P trapped at a vacancy of Ti in titanium aluminide (TiAl) [P4/mmm] (P with 7 Ti and 5 Al neighbors, one Al leaving its site to form the antisite Al_Ti) was studied in DFT-r2SCAN (remark: run without spin, though r2SCAN would give the crystal moments), where its partial charge on phosphorus from Bader analysis equals -1.85 e and its Bader atomic volume of phosphorus equals 23.0 Å^3. The band of the symmetric Si-C stretch of CH3 bonded to Si (mixed with the Si-N stretch of N bonded to two C and Si; one mode per cell) at the reacting site after the step N-H* + SiMe2(NMe2)2 → N-SiMe2(NMe2)* + HNMe2 on (0001)-oriented β-Si3N4 with 6.0 NH2 and 6.0 NH surface species per nm² (simulation cell of 1.5 nm²) was studied in r²SCAN+rVV10 (remark: such values missed their lab check in r2SCAN+rVV10; the product may have lower forms), where its vibrational frequency in the harmonic approximation equals 690 cm-1 and its harmonic band position after H → D exchange equals 594 cm-1. Within DFT-r2SCAN, an interstitial C atom (C_i) in triniobium aluminide (Nb3Al) [Pm-3n] (remark: the lattice has imaginary phonons in one or more functionals; may depend on the cell's size) is found to have a ΔV_rel, 216-site supercell of 8.1 Å^3, a shortest defect–Al distance of 1.91 Å and a QTAIM charge of the C defect atom of -2.11 e. Within a mean-field microkinetic model on RPBE//rev-vdW-DF2 (worse than guessing on published processes), thermal ALD of NiAl on Al/Ni-terminated NiAl(110) from Ni(PF3)4, then Al(CH3)2Cl, then H2 (doses: 10 Pa for 2 s then 100 Pa for 10 s then 100 Pa for 10 s, with 5 s purges) (remark: this model missed its lab check; saturation is unsure, as dense layers rebuild the surface; no growth of NiAl, with solid C favoured; that may be false, as this functional puts deposition too far uphill; not yet steady) is found to have a net growth per cycle (GPC) of Al at 200 °C of 0.0062 atoms/nm² and a net growth per cycle (GPC) of Ni at 200 °C of 0.00 atoms/nm². Within CCSD(T)//PBE0-D3(BJ), the gas-phase reaction Se(OMe)2 + NH3 → Se(NH2)(OMe) + MeOH (remark: not checked against measurements; the barrier from the reactants' complex may be much higher) is found to have a H_TS − ΣH(separated reactants) at 298 K, one step of 137.2 kJ/mol. Within scalar-relativistic r²SCAN, an isolated neutral P–Ge atom pair (lowest potential curve found, separated-atom asymptote set to zero) (remark: not checked against measurements) is found to have a two-body interaction energy at 0.2 Å separation of 9091.9 eV, a two-body interaction energy at 0.25 Å separation of 5676.7 eV, a two-body interaction energy at 0.3 Å separation of 3680.1 eV, a two-body interaction energy at 0.35 Å separation of 2480.1 eV, a two-body interaction energy at 0.4 Å separation of 1741.9 eV and a two-body interaction energy at 0.45 Å separation of 1270.4 eV. Within optB88-vdW//rev-vdW-DF2, RuF2 adsorbed on Ru/Si-terminated CsCl-type RuSi(110) (remark: the same calculation in rev-vdW-DF2 missed its lab check) is found to have an energy of formation from Ru(s), HF(g) and H2(g) of 0.62 eV. MoCl5 adsorbed on a full inhibitor layer of butylphosphonic acid (bound by BuPO3H2 → PC4H10O3* + ½ H2; 5.9 per nm²), less one molecule per cell, on clean (110) facet of Mo (supercell area of 1.54 nm²) was studied in r²SCAN+rVV10 (remark: not checked against measurements; the adsorbed precursor is ionized, so this holds only at about one per cell; the reference layer relaxed to a lower form), where its E_ads of the molecule (negative = bound) equals -2.31 eV.